* rhombohedral V₂Ru₃Si₂ (vanadium ruthenium silicide) (R3m): r²SCAN volume-normalised absorption cross-section of a small spherical particle in water over 400–700 nm 6.5 μm²/μm³, volume-normalised absorption cross-section of a small spherical particle in water over 700–1350 nm 1.2 μm²/μm³
* hexagonal Au-Ga-Sn compound Au₂Ga₂Sn (P6₃/mmc): r²SCAN volume-normalised absorption cross-section of a small spherical particle in water over 400–700 nm 8.3 μm²/μm³, volume-normalised absorption cross-section of a small spherical particle in water over 700–1350 nm 3.0 μm²/μm³
* hexagonal Zr-Zn-Sn compound Zr₆ZnSn₂ (P6̄2m): r²SCAN volume-normalised absorption cross-section of a small spherical particle in water over 400–700 nm 16 μm²/μm³, volume-normalised absorption cross-section of a small spherical particle in water over 700–1350 nm 4.6 μm²/μm³
* rhombohedral Ca-Cu-Zn compound Ca₂Cu₅Zn₁₂ (R3̄m): r²SCAN volume-normalised absorption cross-section of a small spherical particle in water over 400–700 nm 20 μm²/μm³, volume-normalised absorption cross-section of a small spherical particle in water over 700–1350 nm 2.2 μm²/μm³
* rhombohedral V-Mo compound V₃Mo₄ (R3̄): r²SCAN volume-normalised absorption cross-section of a small spherical particle in water over 400–700 nm 10 μm²/μm³, volume-normalised absorption cross-section of a small spherical particle in water over 700–1350 nm 3.9 μm²/μm³
* trigonal Ba₃Pd₄Bi₂As₂ (barium palladium bismuth arsenide) (P3̄m1): r²SCAN+rVV10 volume-normalised absorption cross-section of a small spherical particle in water over 400–700 nm 27 μm²/μm³, volume-normalised absorption cross-section of a small spherical particle in water over 700–1350 nm 8.6 μm²/μm³
* orthorhombic CrFe₃B₂ (chromium iron boride) (Fmm2): r²SCAN volume-normalised absorption cross-section of a small spherical particle in water over 400–700 nm 11 μm²/μm³, volume-normalised absorption cross-section of a small spherical particle in water over 700–1350 nm 3.9 μm²/μm³
* B2 CoGa (Pm3̄m): r²SCAN volume-normalised absorption cross-section of a small spherical particle in water over 400–700 nm 19 μm²/μm³, volume-normalised absorption cross-section of a small spherical particle in water over 700–1350 nm 6.6 μm²/μm³